First-principles data

BC3Cr6 (Amm2) by r2SCAN => density of electronic states at ε_F 0.51 per eV per atom